Calculated properties

Compound  Symmetry  Functional  Interband ε2 at 3 eV  Interband ε2 at 5 eV
Al3PdIr2Zr3  No. 189  r²SCAN  14  11